Calculated properties

Heusler TiPd2Al (Fm-3m), Mo substituting for Ti, 1 in 8 / SevenNet-l3i5 (machine-learned potential) / substitution energy: 1.99 eV
YLaMg₄ (No. 216), substitutional Ca on the Y site, 1 out of 8 / MS0 (remark: doubtful: it includes the strain energy of another functional's geometry) / substitution energy: -0.03 eV